Calculated properties

At the r²SCAN level, Na1 O6 Sb1 Tl2 [R3] shows a mean electron effective mass of 0.25 m_e.

At the r²SCAN level, Cu2 Ga1 S4 Sb1 [Pmn2_1] shows a mean electron effective mass of 0.57 m_e.

According to r²SCAN, vaterite calcium carbonate (Ama2 model) has a mean electron effective mass of 2.00 m_e.

According to r²SCAN, ScSbO3 [C2/c] has a mean electron effective mass of 0.74 m_e.

According to r²SCAN, K2CuPdF6 [I4/mmm] has a mean electron effective mass of 2.50 m_e.

At the r²SCAN level, Dy1 K1 O8 Se2 [P-3] shows a mean electron effective mass of 0.61 m_e.

According to r²SCAN+rVV10, Fr2 I6 Rb1 Sc1 [Fm-3m] has a mean electron effective mass of 2.60 m_e.

At the r²SCAN+U level, Cs3K3CoF8 [C2/m] shows a mean electron effective mass of 0.67 m_e.

According to r²SCAN+U, Am1 O8 P2 V1 [C2/m] has a mean electron effective mass of 39.00 m_e.

At the r²SCAN level, Ba3 Lu2 O9 W1 [P-3m1] shows a mean electron effective mass of 1.20 m_e.

According to r²SCAN, Cr1 S4 Tm2 [Pca2_1] has a mean electron effective mass of 0.64 m_e.

At the r²SCAN level, CsNa2Cu3As2 [R-3m] shows a mean electron effective mass of 0.19 m_e.

According to r²SCAN+U, ZnNiPuO6 [C2/c] has a mean electron effective mass of 11.00 m_e.

According to r²SCAN, SrSc4Si5O17 [P21/m] has a mean electron effective mass of 4.90 m_e.

According to r²SCAN, At1 K1 O6 Sr2 [R-3] has a mean electron effective mass of 0.86 m_e.

According to r²SCAN, Na6Mo10O33 [P-1] has a mean electron effective mass of 3.50 m_e.